DFT-r2SCAN gives LaPd2Au10 (Fmmm, orthorhombic) an E_form of -0.3 eV/atom.

DFT-r2SCAN gives SrLa2Rh (R3m, rhombohedral) a magnetic moment per atom of 0.0 μB per atom.